Computed values

r2SCAN run on RhIrP (space group F-43m, no. 216) finished: formation energy = -0.66 eV/atom